DFT results

1. zinc-blende CdTe, tantalum dopant on a cadmium site (Ta_Cd): DD-RSH-CAM (remark: spin-orbit coupling matters here, and is left out; less sure for a partly filled d or f shell) trap level Et − Ev (2+/+) 0.48 eV, trap depth Ec − Et (2+/+) 1.48 eV, trap level Et − Ev (+/0) 1.93 eV, donor ionization energy (+/0) 0.04 eV
2. ordered GeSe0.25S0.75 (P-1), platinum dopant on a germanium site (Pt_Ge), at the 2i position of the ordered alloy, a site surrounded by 2 S and 1 Se atoms at 2.48 Å on average: HSE06 hybrid DFT (remark: spin-orbit coupling matters here, and is left out; less sure for a partly filled d or f shell; a charge may not be stable) trap level Et − Ev (+/0) 0.05 eV, donor ionization energy (+/0) 1.58 eV
3. ordered In0.5Al0.5P (P-4m2), iron dopant on an indium site (Fe_In): DD-RSH-CAM (remark: less sure for a partly filled d or f shell; this method missed its lab check) acceptor ionization energy (0/-) 0.85 eV, trap depth Ec − Et (0/-) 1.53 eV
4. MgO (Fm-3m), nitrogen dopant on an oxygen site (N_O), overall spin moment 0 μB when the defect charge is +3, 1 μB when it is +2: r2SCAN meta-GGA (remark: it has rearranged away from the named sites; the spin is unsure; one charge is never the lowest (negative U); one charge would lose its carrier to a band; this method missed its lab check) trap level Et − Ev (3+/2+) -0.57 eV, trap depth Ec − Et (3+/2+) 6.26 eV